According to DFT-r2SCAN, Mg2Si3GeO10 (P-1) has an atomic volume of 10.0 Å³/atom.
At the optB88-vdW level, TaPtAl (F-43m) shows an atomic volume of 18.6 Å³/atom.
According to DFT-HSE06, KI2 (C2/m) has a computed bandgap energy of 2.75 eV.
At the HISS+SOC level, PbZnTe2 (P3m1) shows a computed minimum direct band gap of 0.557 eV.
At the MS-B86bl level, SrIr2In2 (I4/mmm) shows a ΔEf of -0.26 eV/atom.
At the r2SCAN+rVV10 level, lead(II) oxide (Pnma) ((100) biaxial strain, ε∥ = -3%, ε⊥ = 0) shows a lowest ω_opt(Γ) (< 0 if imaginary) of 18.06 cm-1.
At the DFT-PBEsol level, KAgO2 (C2/c) shows a lowest ω_opt(Γ) (< 0 if imaginary) of 95.04 cm-1, an average high-frequency dielectric constant of 3.843 and a directionally averaged long-wavelength refractive index of 1.960.
At the DFT-HSE06 level, Gd2AsN (P4/mmm) shows a density of electronic states g(E) within roughly 0.2 eV on either side of the Fermi level of 0.032 states/eV per atom, an electron spin polarization in an energy window around EF of 89.28 % and a highest spin moment of any atom of 7.047 μ_B.
According to PBEsol0, Sc3GaN4 (Pmmm) has a computed minimum direct band gap of 2.156 eV.
According to DFT-r2SCAN, La6Zn4AlGa (I4/mmm) has a ΔEf of -0.38 eV/atom.
According to HSE03, Mo2IrSi3 (P4/mmm) (ε_biax = +1% in the (110) plane) has a computed bandgap energy of 0.00 eV.
At the mBEEF level, Sr2Cr3As2O2 (I-4m2) (under 12 GPa) shows a net magnetic moment μ of 0.34 μB per atom.
At the RPA@r2SCAN level, VW2 (I4/mmm) shows a ΔEf of -0.06 eV/atom.
At the DFT-r2SCAN level, Al4P2AsSb (R3m) shows an electron effective mass m* of 0.34 m_0.
At the DFT-r2SCAN level, vacancy-ordered double perovskite Rb2SnBr6 (Fm-3m) (+1.5% biaxial strain in the (001) plane) shows an atomic volume of 35.0 Å³/atom.
According to r2SCAN+D3(BJ), MgHg2Cl6 (C2/m) has an a of 16.16 Å, a b-axis lattice constant of 3.786 Å, a cell length c of 7.347 Å, a density ρ of 4.776 g/cc, an avg. NN distance rNN of 2.581 Å and a β (conventional cell) of 99.16 deg.
According to DFT-PBEsol, beryllium oxide (P63/m) (remark: doubtful: two programs disagree under PBEsol) has a mean linear thermal expansivity at 300 K of 3.670 ×10⁻⁶ K⁻¹ and a Grüneisen γ(300 K) of 0.696. Experimentally, BeO (P63mc) has a linear thermal expansion coefficient of 9 10⁻⁶/K (average value) and a Grüneisen parameter of 1.27.
According to DFT-PBEsol, Mg2CuGa3 (Pmm2) has a ΔEf of -0.14 eV/atom.
At the DFT-PBEsol level, Rh5Cd (P4/mmm) shows an atomic volume of 14.3 Å³/atom.
According to DFT-PBEsol, NbPd2Al (P4/mmm) has an elastic modulus C13 of 166.7 GPa, an elastic modulus C33 of 259.3 GPa, an elastic modulus C44 of 119.2 GPa, a free-carrier plasma energy averaged over all directions of 5.841 eV, an ωp (basal plane) of 6.280 eV and an unscreened plasma frequency along c of 4.844 eV.
At the DFT-HSE06 level, CsLiCdSe2 (I-4m2) (using the CsLiCdS2 cell parameters) shows a computed bandgap energy of 2.90 eV.
According to DFT-r2SCAN, V3Mn2Fe (P4/mmm) (remark: doubtful) has an atomic volume of 13.3 Å³/atom.
According to DFT-PBEsol, CaLaNiCu (Amm2) (under uniaxial strain of -3% in the [001] direction) has a density of electronic states g(E) within roughly 0.2 eV on either side of the Fermi level of 0.736 states/eV per atom, a mean magnitude of the group velocity on the Fermi surface of 3.546 10⁵ m/s, a total energy per atom referenced to zero strain of 2.753 meV atom⁻¹ and a uniaxial stress σ (positive in tension) of -1.329 GPa.
According to PET-OMat-S (machine-learned potential), MnPt5 (Cmmm) has a ΔEf of -0.25 eV/atom.
According to optB88-vdW, L21 TiCu2Al has a ΔEf of -0.32 eV/atom.
At the DFT-PBEsol level, ScAl5N6 (P3m1) shows a Hill-averaged shear modulus GH of 87.24 GPa, an isotropic Young's modulus in the Voigt–Reuss–Hill (VRH) scheme of 226.6 GPa, an elastic modulus C11 of 335.8 GPa, an elastic modulus C12 of 124.9 GPa and an elastic modulus C13 of 114.2 GPa.
At the optB86b-vdW level, nickel phosphorus triselenide (C2/m) (ε_biax = +3.6% in the (001) plane) (remark: not the ground state) shows a density of electronic states g(E) within roughly 0.2 eV on either side of the Fermi level of 0.546 states/eV per atom, an electron spin polarization in an energy window around EF of 11.46 % and a highest spin moment of any atom of 1.026 μ_B.
At the DFT-r2SCAN level, LuTaO4 (I41/a) shows a ΔEf of -3.51 eV/atom.
According to DFT-HSE06, Ti3Te (P63/mmc) has a computed bandgap energy of 0.00 eV.
According to rev-vdW-DF2, IrSbS (Pca21) (remark: doubtful: it includes the strain energy of another functional's geometry) has a ΔEf of -0.43 eV/atom.
At the DFT-r2SCAN level, LaCu4In (Cmmm) shows a density of electronic states g(E) within roughly 0.2 eV on either side of the Fermi level of 0.506 states/eV per atom, a free-carrier plasma energy averaged over all directions of 4.888 eV and a bulk resistivity × MFP, directional mean of 11.90 10⁻¹⁶ Ω m².
According to HISS, TiTa2Nb3 (P4/mmm) (under uniaxial strain of +3% in the [110] direction) (remark: doubtful: it relaxed to a cell whose proportions differ from the given one's by over 8%) has an atomic volume of 17.9 Å³/atom.